When NbNi2(001) surface (space group I4/mmm, #139) (3.9 Å slab) is calculated with PBEsol, the surface energy is 2.74 J/m². When ZrCuGe(001) surface (space group Pnma, #62) (14.6 Å slab) is calculated with LDA, the density of states within about 0.2 eV of the Fermi level is 0.651 states/eV per atom. When the (110) surface of MoCoGa (space group F-43m) (7.9 Å film) is calculated with WC, the work function is 4.49 eV. We ran PET-OMat-S+D3(BJ) (machine-learned potential) on InGa3Te3Se (space group Cm) and found that its volume is 29.8 Å³ per atom.